With r2SCAN+rVV10, we obtain for Sn$_2$Ge$_3$SeTe$_4$ [R3m] a calculated band gap of 0.4 eV.

Calculations on AlB$_4$N$_5$ [Imm2] ((001) in-plane biaxial strain of +1%) with r2SCAN+D4 yield a calculated smallest direct gap of 3.849 eV.

Calculations on SnTaHf$_2$ [Cmcm] with HSE yield a lowest optical phonon at the zone centre (negative if imaginary) of 71.75 cm⁻¹.

Calculations on Ge$_3$C [R-3m] with PET-OMat-S (machine-learned potential) yield a volume of 18 Å³/atom.

With GGA-PBEsol, we obtain for BiLaBa$_2$O$_6$ [C2/m] (-4.5% uniaxial strain parallel to [010]) a lowest optical phonon at the zone centre (negative if imaginary) of 31.17 cm⁻¹.

Calculations on CuBiO$_4$ [Cmmm] ((001) in-plane biaxial strain of -0.5%) with HISS (remark: doubtful: it relaxed to a cell whose proportions differ from the given one's by over 8%) yield a density of states within about 0.2 eV of the Fermi level of 0.144 states/eV per atom, an energy relative to the unstrained cell of 0.517 meV/atom and a mean in-plane stress, positive in tension of -1.611 GPa.

Calculations on ScK$_2$SbTeS$_3$ [Pm] with r2SCAN+rVV10 (remark: doubtful) yield a hole mass (harmonic mean over directions) of 0.463 m_e.

With PET-OMat-S (machine-learned potential), we obtain for indium(III) nitride (InN) (uniaxially strained by +3% along [1-100], zero transverse strain) an energy relative to the unstrained cell of 8.613 meV/atom and a uniaxial stress, positive in tension of 5.729 GPa.

Calculations on Cd3Te2Cl2 [I213] with GGA-PBEsol yield a bulk modulus of 15 GPa.

With GGA-PBEsol, we obtain for Zr$_2$MgO$_5$ [Cmcm] a shear modulus (Hill average) of 59.96 GPa, a Young's modulus (Hill average) of 158.8 GPa, a Poisson's ratio (Hill average) of 0.324, a longitudinal speed of sound in a polycrystal of 7.198 km/s and a transverse speed of sound in a polycrystal of 3.670 km/s.

Calculations on rhombohedral lead zirconium oxide [R3m] with r²SCAN yield a density of 7.806 g/cm³, a mean distance to the nearest neighbour of 2.108 Å, a lattice constant a of 5.900 Å, a lattice constant c of 7.333 Å and a mean distance from the Zr site to its 6 nearest neighbours of 2.113 Å. In the lab, PbZrO3 (Pbam) shows a density of 8.3 g/cm³.

With MACE-MPA-0 (machine-learned potential), we obtain for Pt3Se2S6 [P1] a shear modulus (Hill average) of 38.76 GPa, a Young's modulus (Hill average) of 97.54 GPa, a highest zone-centre vibration of the computed cell of 442.6 cm⁻¹, a Poisson's ratio (Hill average) of 0.258, a longitudinal speed of sound in a polycrystal of 3.980 km/s and a transverse speed of sound in a polycrystal of 2.272 km/s.

Calculations on Sn$_2$BaTl$_2$Te$_4$ [C2/m] with GGA-PBEsol yield a shear modulus (Hill average) of 13.50 GPa, a Young's modulus (Hill average) of 34.83 GPa, a Poisson's ratio (Hill average) of 0.290, a longitudinal speed of sound in a polycrystal of 2.570 km/s and a transverse speed of sound in a polycrystal of 1.396 km/s.

With LDA+SOC, we obtain for Nb5Ru [P4/mmm] a density of states within about 0.2 eV of the Fermi level of 0.809 states/eV per atom.

Calculations on BiYK$_2$S$_4$ [P2/m] (+2.25% uniaxial strain parallel to [100]) with PET-OMAD-S (machine-learned potential) (remark: without LO-TO splitting) yield a highest zone-center phonon frequency of 259 cm-1.

With GGA-PBEsol, we obtain for hexagonal Na3P [P63/mmc] a calculated band gap of 0.4 eV.

With r²SCAN, we obtain for Cd$_4$SSe$_2$Te [P-4m2] a mean electron effective mass of 0.10 m_e.

With r²SCAN, we obtain for aluminium sulphide (Al$_2$S$_3$) [R-3] a lowest optical phonon at the zone centre (negative if imaginary) of 171.8 cm⁻¹, a mean lattice thermal conductivity at 300 K of 6.800 W/(m K), a lattice thermal conductivity across the c axis at 300 K of 7.459 W/(m K), a lattice thermal conductivity along the c axis at 300 K of 5.481 W/(m K) and a mean lattice thermal conductivity at 300 K with a single isotope of each element of 6.818 W/(m K).

Calculations on TiWS$_2$Se$_2$ [R3m] (constrained to the WSnS$_2$Se$_2$ lattice) with r2SCAN+rVV10 yield a density of states within about 0.2 eV of the Fermi level of 0.406 states/eV per atom.

Calculations on AlZn$_3$Li$_2$ [R-3m] with r²SCAN yield a volume of 16 Å³/atom.

Calculations on HfZr$_2$N [P6$_3$/mmc] with PET-OMAD-S (machine-learned potential) yield a formation energy of -1.0 eV/atom.

Calculations on Al$_8$Sb$_5$As$_3$ [R3] with HSE03 yield a calculated band gap of 0.3 eV.

With BEEF-vdW, we obtain for IrMoZrHf [F-43m] an elastic Debye temperature of 322.1 K.

With PET-OMat-S (machine-learned potential), we obtain for Al$_3$Rh$_2$Nb [P4/mmm] ((001) in-plane biaxial strain of +2%) an energy relative to the unstrained cell of 8.547 meV/atom and a mean in-plane stress, positive in tension of 4.630 GPa.